{"compound": "HfTaB4", "space_group": "P6/mmm", "method": "r2SCAN", "ρλ product along [001] [10⁻¹⁶ Ω m²]": 9.760}
{"compound": "TiVGe", "space_group": "P-62m", "method": "BLYP", "remark": "doubtful: it includes the strain energy of another functional's geometry", "enthalpy of formation [eV atom⁻¹]": -0.22}
{"compound": "Lu2WMo", "space_group": "P4mm", "method": "PET-OMat-S (machine-learned potential)", "volume per atom [Å^3/atom]": 21.8}
{"compound": "CrNi3Zn2", "space_group": "P4/mmm", "method": "mBEEF", "density of states within about 0.2 eV of the Fermi energy [states/eV per atom]": 0.648}
{"compound": "1T-hafnium(IV) sulfide", "method": "LDA", "volume per atom [Å^3/atom]": 20.7}
{"compound": "CdBe2SSe2", "space_group": "Cmc21", "method": "evGW@r2SCAN", "calculated smallest direct gap [eV]": 4.336}
{"compound": "barium silicide", "space_group": "P63/mmc", "system": "on the lattice of SrSi2", "method": "PBEsol", "phonon-limited basal-plane resistivity at 300 K [uOhm cm]": 22.68, "300 K lattice-scattering resistivity along c [uOhm cm]": 44.20, "e-ph coupling constant": 0.483, "electron mean free path (EMFP) at 300 K [nm]": 6.562}
{"compound": "K2TeBr4I2", "space_group": "I4/m", "method": "r2SCAN", "unit-cell parameter a [Å]": 7.635, "unit-cell parameter c [Å]": 11.55, "calculated density [g cm⁻³]": 3.843, "mean nearest-neighbour distance [Å]": 2.948, "shortest bond length from Br to its first coordination sphere [Å]": 2.723, "longest Br–neighbour distance in the first coordination sphere [Å]": 2.723}